DFT results

According to r2SCAN meta-GGA, the recoil ejection of O from the surface of initially bare TiN(100), then modified (N replaced by O: 2.8 per nm²) (O atom 0.14 Å below the topmost atom, with 5 O-Ti bonds to the surface, recoil along the outward surface normal, 0.71 nm² cell, 0 K) has a mean length of its O-Ti bonds to the surface (before the kick) of 2.21 Å, a Bader charge of the kicked O (before the kick) of -1.42 e and a mean Bader charge of the Ti bonded to it (before the kick) of 1.74 e.